Computed values

crystal	space group	theory	remark	ΔH_mix relative to SrSnAs (Cmcm) and SrSnP (Cmcm) [meV per atom]
ordered SrSnAs₀.₇₅P₀.₂₅	Cm	PBEsol	doubtful: the cell and its end members may not have kept one structure	5.455